Computed values

Pd$_3$Te$_4$ [C2/m]
functional: vdW-DF-cx
calculated band gap: 0.00 eV
experiment: Pd1.5Te2 (alloy): band gap = 0 eV (a metal, no gap)

HfVO$_4$ [P2/c]
functional: DFT-HSE06
remark: doubtful
calculated max. energy gap near E$_F$: 2.494 eV

HfRhPtAl [I-4m2]
functional: DFT-PBEsol
D(E) averaged from about 0.4 eV below to about 0.4 eV above E$_F$: 0.328 states/eV per atom

Ti$_2$MoRh [Fm-3m]
functional: MS-PBEl
D(E) averaged from about 0.4 eV below to about 0.4 eV above E$_F$: 0.804 states/eV per atom